Within r²SCAN+rVV10, the reaction C4H4N* + H2 → pyrrole + H* at a full inhibitor layer of pyrrole (bound by pyrrole → C4H4N* + ½ H2; 4.0 per nm²) on bare Cu(111) slab (1.48 nm² periodic slab model) is found to have a dTS(H–N) of the bond formed in the reaction of 1.43 angstrom, a H-H distance at the transition state, for a bond that the reaction breaks of 0.93 angstrom, a C-Cu interatomic distance at the TS geometry (shorter of two bonds broken in the reaction) of 2.54 angstrom, a carbon–copper distance in the transition state for the longer of the two such bonds broken in the reaction of 2.68 angstrom, a dTS(N–Cu) of the bond cleaved in the reaction of 3.09 angstrom and a lower limit on the imaginary-mode wavenumber at the TS of 943 cm⁻¹. gaseous TiCl4(NH3) (name: amminetetrachlorotitanium) was studied in ωB97X-D3(BJ), where its widest Cl–Ti–N angle equals 180 degrees. a pair of neutral Pd and Os atoms in vacuum (lowest-energy spin-unrestricted solution found) was studied in scalar-relativistic LDA (remark: unlike r2SCAN's), where its Nα − Nβ at R = 1.2 Å equals 0.00, its Nα − Nβ at R = 1.4 Å equals 0.00 and its Nα − Nβ at R = 1.6 Å equals 2. Within binary-encounter-Bethe (BEB) theory on Hartree-Fock orbitals with an ωB97M-V threshold, gaseous TaH2 (name: tantalum dihydride) (remark: not checked against measurements; Hartree-Fock's electronic state may differ from DFT's; a ground state's spin is unsure) is found to have a kiz (Maxwellian, Te = 2 eV) of 7.2e-16 m³/s, a kiz (Maxwellian, Te = 3 eV) of 4e-15 m³/s, a kiz (Maxwellian, Te = 5 eV) of 1.9e-14 m³/s and a kiz (Maxwellian, Te = 10 eV) of 7.2e-14 m³/s.